{"compound": "F-terminated Si(100)-(2×1) (one F per dimer atom)", "system": "recoil ejection of Si from the surface, Si given 13.61 eV along the outward surface normal, 4 Si-Si bonds to the rest of the surface, Δz = 2.71 Å below the highest atom, 1.18 nm² cell, 0 K, single run", "method": "r²SCAN molecular dynamics", "greatest force pulling the Si back [eV/Å]": 5.74, "rise of the Si at the greatest force [Å]": 0.72, "angle of its flight from the normal (as the Si comes clear) [degrees]": 12, "kinetic energy of its lateral motion (as the Si comes clear) [eV]": 0.06, "kinetic energy of the slab (as the Si comes clear) [eV]": 1.70, "largest displacement in the slab (as the Si comes clear) [Å]": 1.87}